Computed values

[GGA-PBEsol] Mg2SSe [R-3m] (remark: without LO-TO splitting): highest zone-center phonon = 345 cm⁻¹
[GGA-PBEsol] zinc tin diarsenide [P-4m2] (remark: without LO-TO splitting): highest zone-center phonon = 237 cm⁻¹
[GGA-PBEsol] Al5NP4 [R3m] (remark: without LO-TO splitting): highest zone-center phonon = 684 cm⁻¹
[r²SCAN] MgAu2GeO4 [I-4], lattice fixed to that of MgAg2GeO4 (remark: without LO-TO splitting): highest zone-center phonon = 777 cm⁻¹